DFT results

Calculations on RbKZrCl6 in I-4 with PBEsol yield a V/N of 28.6 Å³/atom. Calculations on rhombohedral RbYIn$_{2}$Br$_{6}$ in R3 ((10-10) in-plane biaxial strain of +0.8%) with HSE06 yield a computed band-gap energy of 4.11 eV. Calculations on β-ZrNBr with rev-vdW-DF2 yield a bulk modulus K of 51 GPa. Calculations on tetragonal Ca$_{2}$MgAuN in P4/mmm with LDA yield an electronic density of states near the Fermi level (within about 0.2 eV) of 0.521 states/eV per atom, a Voigt–Reuss–Hill shear modulus of 43.02 GPa, an E$_{VRH}$ of 108.5 GPa, an elastic tensor component C$_{11}$ of 148.6 GPa, an elastic tensor component C$_{12}$ of 30.87 GPa and an elastic tensor component C$_{13}$ of 45.67 GPa. Calculations on trigonal TlNiAlF$_{6}$ in P312 (ε$_{biax}$ = +3.6% in the (0001) plane, all other strains zero) with PBEsol+U yield a hole effective mass (harmonic mean over directions) of 1.317 m₀, a maximum local spin moment of 1.795 μ_B, a strain energy of 17.09 meV atom⁻¹ and an average in-plane stress (tensile positive) of 4.665 GPa. With HSE06, we obtain for K3CeP2S8 in P21/c a maximum local spin moment of 0.978 μ_B. Calculations on rhombohedral MnCr$_{2}$SnO$_{6}$ in R3 with BEEF-vdW yield a maximum local spin moment of 4.404 μ_B. Calculations on trigonal Ga$_{3}$AlPAs$_{3}$ in P3m1 with r2SCAN+D3(BJ) yield a hole effective mass (harmonic mean over directions) of 0.212 m₀.